| Compound | Case | Method | Remark | XPS chemical shift of Zn 2p3/2 from the substrate component [eV] | Zn 2p3/2 initial-state shift vs. the substrate line [eV] | Zn 2p3/2 core-level shift from the substrate line (final-state part only) [eV] |
|---|---|---|---|---|---|---|
| hydroxylated wurtzite ZnO(101̄0) with 3.0 terminal OH, 3.0 bridging OH and 3.0 H₂O per nm² | surface Zn atom (bonded to 4 O, and to O of the adsorbate; 1.4 Å below the adsorbate-free surface's top heavy atom) beside reacted HCOOH (split into CHO2 (on Zn) and H (on O)), surface coverage 0.75 nm⁻² | r2SCAN ΔSCF on r2SCAN+rVV10 geometries | other products may be lower | 0.48 | 0.01 | 0.47 |